First-principles data

According to r2SCAN+rVV10, m-HfO₂(-111), initially bare, θ(HF) = 10.7 nm⁻² (1.31 nm^2 surface supercell) (remark: a rebuilt layer, which a real surface needn't reach; from a provisional projection) has a pre-modification mean ICOHP of the back bonds to O that survive, at surface Hf that becomes bonded to 1 added F of -4.66 eV and a ⟨ICOHP⟩ of intact Hf–O backbonds, after modification, surface Hf with 1 added F of -4.41 eV.
According to r2SCAN+rVV10, the siloxane-bridged (0001) surface of α-quartz SiO₂, initially bare, after substitution of 2 F for each of 2.8 O atoms per nm² (1.44 nm^2 surface supercell) (remark: a rebuilt layer, which a real surface needn't reach; from a provisional projection) has a mean Si–O back-bond ICOHP on the unmodified surface (bonds that stay intact, surface Si later lifted and bonded to 1 added F) of -9.12 eV and an average ICOHP of the intact Si–O back bonds after modification for a lifted surface Si atom bonded to 1 added F of -9.12 eV.
According to r2SCAN+rVV10, initially clean bixbyite In₂O₃(111) with 6.8 O atoms per nm² each replaced by 2 F (1.78 nm^2 surface supercell) (remark: a rebuilt layer, which a real surface needn't reach; from a provisional projection) has a pre-modification mean ICOHP of the back bonds to O that survive, at surface In that becomes bonded to 3 added F of -3.42 eV and a ⟨ICOHP⟩ of intact In–O backbonds, after modification, surface In with 3 added F of -3.61 eV.
According to r2SCAN+rVV10, the reconstructed clean β-Ga₂O₃(010) surface after replacement of 7.3 O atoms per nm² with 2 Cl each (1.37 nm^2 surface supercell) (remark: a rebuilt layer, which a real surface needn't reach; from a provisional projection) has a pre-modification mean ICOHP of the back bonds to O that survive, at surface Ga that becomes bonded to 1 added Cl of -4.85 eV and a ⟨ICOHP⟩ of intact Ga–O backbonds, after modification, surface Ga with 1 added Cl of -5.18 eV.
At the r2SCAN+rVV10 level, initially bare rutile TiO2(110), after adsorbing 7.8 HBr per nm² (1.15 nm² cell) (remark: from a provisional projection; sensitive to the slab's thickness) shows a pre-modification mean ICOHP of the back bonds to O that survive, at surface Ti that becomes bonded to 1 added Br of -4.71 eV and a ⟨ICOHP⟩ of intact Ti–O backbonds, after modification, surface Ti with 1 added Br of -3.82 eV.
According to r2SCAN+rVV10, TiN(111), with a full layer of O in the places of the next N, after adsorbing 6.5 F per nm² (0.93 nm^2 surface supercell) (remark: a rebuilt layer, which a real surface needn't reach; from a provisional projection) has a mean Ti–O back-bond ICOHP on the unmodified surface (bonds that stay intact, surface Ti later lifted and bonded to 3 added F) of -4.21 eV and an average ICOHP of the intact Ti–O back bonds after modification for a lifted surface Ti atom bonded to 3 added F of -3.43 eV.
According to r2SCAN+rVV10, the initially clean (100) surface of MgO after 5.7 O per nm² have each been replaced by 2 F (1.41 nm^2 surface supercell) (remark: a rebuilt layer, which a real surface needn't reach; from a provisional projection) has a pre-modification mean ICOHP of the back bonds to O that survive, at surface Mg that becomes bonded to 1 added F of -1.40 eV and a ⟨ICOHP⟩ of intact Mg–O backbonds, after modification, surface Mg with 1 added F of -1.40 eV.
At the r2SCAN+rVV10 level, initially bare wurtzite ZnO(10-10) in which 8.9 O per nm² have been substituted by S (1.34 nm^2 surface supercell) (remark: a rebuilt layer, which a real surface needn't reach; from a provisional projection) shows a pre-modification mean ICOHP of the back bonds to O that survive, at surface Zn that becomes bonded to 1 added S of -2.04 eV and a ⟨ICOHP⟩ of intact Zn–O backbonds, after modification, surface Zn with 1 added S of -2.02 eV.
According to r2SCAN+rVV10, HF-treated amorphous Al₂O₃ (bare before treatment, 9.9 HF/nm² adsorbed) (1.11 nm^2 surface supercell) (remark: a rebuilt layer, which a real surface needn't reach; from a provisional projection; one patch of a glass that a learned potential made; the slab may be too thin) has a mean Al–O back-bond ICOHP on the unmodified surface (bonds that stay intact, surface Al later lifted and bonded to 2 added F) of -6.70 eV and an average ICOHP of the intact Al–O back bonds after modification for a lifted surface Al atom bonded to 2 added F of -5.06 eV.
According to r2SCAN+rVV10, initially bare amorphous InGaZnO4, after replacing 1.7 O per nm² by 2 F each (1.16 nm² cell) (remark: from a provisional projection; one patch of a glass that a learned potential made) has a pre-modification mean ICOHP of the back bonds to O that survive, at surface In that becomes bonded to 1 added F of -4.47 eV and a ⟨ICOHP⟩ of intact In–O backbonds, after modification, surface In with 1 added F of -4.54 eV.
At the r2SCAN+rVV10 level, hydroxylated m-ZrO₂ (-111) surface, bridging OH density 4.5 nm⁻², following replacement of 1.5 OH nm⁻² by F (1.33 nm^2 surface supercell) (remark: from a provisional projection) shows a pre-modification mean ICOHP of the back bonds to O that survive, at surface Zr that becomes bonded to 1 added F of -3.87 eV and a ⟨ICOHP⟩ of intact Zr–O backbonds, after modification, surface Zr with 1 added F of -3.85 eV.
According to r2SCAN+rVV10, hydroxylated cubic bixbyite Y₂O₃(111) (initial bridging OH density 3.1 nm⁻²) at an adsorbed HF coverage of 0.5 nm⁻² (1.94 nm^2 surface supercell) (remark: from a provisional projection) has a pre-modification mean ICOHP of the back bonds to O that survive, at surface Y that becomes bonded to 1 added F of -3.33 eV and a ⟨ICOHP⟩ of intact Y–O backbonds, after modification, surface Y with 1 added F of -3.00 eV.